DFT results

Q: What does RPBE on r2SCAN geometries give for vacancy-assisted Li migration in niobium subnitride (Nb2N) [P-31m, trigonal] (Nb-site substitutional–vacancy pair, vacancy also on the Nb site) (remark: not checked against measurements)?
A: The solute–vacancy binding energy (positive = attractive) is 0.30 eV.

Q: What does optB86b-vdW on r2SCAN geometries give for vacancy-assisted Ti migration in Ni2Al3 [P-3m1, trigonal] (Al-site substitutional–vacancy pair, vacancy also on the Al site) (remark: not checked against measurements)?
A: The solute–vacancy binding energy (positive = attractive) is 0.14 eV.

Task: estimate the optB86b-vdW on r2SCAN geometries result for vacancy-assisted Li migration in tantalum(III) nitride (TaN) [P-62m, hexagonal] (Ta-site substitutional–vacancy pair, vacancy also on the Ta site) (remark: not checked against measurements; may not be converged with the cell's size; a structure wasn't relaxed in its final electronic state).
Answer: solute–vacancy binding energy (positive = attractive) -0.51 eV

Q: What does r2SCAN give for vacancy-assisted Pd migration in rhodium monosilicide (RhSi) [Pnma, orthorhombic] (at a Rh lattice site with a paired Rh vacancy, cell axes ordered b < a < c) (remark: not checked against measurements)?
A: The solute–vacancy binding energy (positive = attractive) is 0.14 eV.

Task: estimate the PBEsol on r2SCAN geometries result for vacancy-assisted Sn migration in ditantalum carbide (Ta2C) [P-3m1, trigonal] (Ta-site substitutional–vacancy pair, vacancy also on the Ta site) (remark: not checked against measurements).
Answer: solute–vacancy binding energy (positive = attractive) 1.23 eV

Q: What does PBEsol on r2SCAN geometries give for vacancy-assisted Ti migration in trinickel silicide (Ni3Si) [Pm-3m, cubic] (Ni-site substitutional–vacancy pair, vacancy also on the Ni site) (remark: not checked against measurements)?
A: The solute–vacancy binding energy (positive = attractive) is 0.18 eV.

Q: What does RPBE on r2SCAN geometries give for vacancy-assisted Ge migration in RuTi [Pm-3m, cubic] (Ti-site substitutional–vacancy pair, vacancy also on the Ti site) (remark: not checked against measurements)?
A: The solute–vacancy binding energy (positive = attractive) is 0.03 eV.

Q: What does RPBE on r2SCAN geometries give for vacancy-assisted Au migration in zirconium boride (ZrB2) [P6/mmm, hexagonal] (Zr-site substitutional–vacancy pair, vacancy also on the Zr site) (remark: not checked against measurements; may not be converged with the cell's size)?
A: The solute–vacancy binding energy (positive = attractive) is 0.58 eV.